We ran r2SCAN+rVV10 on rescaled PBEsol geometries on the B step (close-packed, with a triangular microfacet) on the (111) surface of Pt (Fm-3m) (unreconstructed, one layer high, from the vicinal (221) surface with terraces 8.0 Å wide) (remark: such dipoles came out smaller than the few measured ones) and found that its dipole moment per step-edge period μ_step (positive for a work function decrease) is 0.178 D.

We ran r2SCAN+rVV10 on rescaled PBEsol geometries on the step running along the [011] direction on the (100) facet of nickel (Ni) (Fm3̄m) (non-reconstructed (11 1̄ 1) vicinal slab, 1 ML step height, 13.5 Å terrace width) (remark: such dipoles came out smaller than the few measured ones) and found that its dipole moment per step-edge period μ_step (positive for a work function decrease) is 0.137 D.